{"compound": "monoclinic hafnium oxide", "system": "Sc–Cu complex (Sc_Hf–Cu_i), spin magnetic moments of 1 and 0 μB in charge states +1 and 0, respectively", "method": "HISS", "remark": "such values missed their lab check", "Franck–Condon relaxation energy in charge state +1 after a vertical transition from charge state 0 [eV]": 1.81, "Huang–Rhys factor for lattice relaxation after the charge-state change 0 → +1, evaluated in charge state +1": 67, "effective mode energy in charge state +1, one-dimensional +1/0 configuration coordinate [meV]": 24, "Franck–Condon relaxation energy in charge state 0 after a vertical transition from charge state +1 [eV]": 1.51, "Huang–Rhys factor for lattice relaxation after the charge-state change +1 → 0, evaluated in charge state 0": 64, "effective mode energy in charge state 0, one-dimensional +1/0 configuration coordinate [meV]": 20}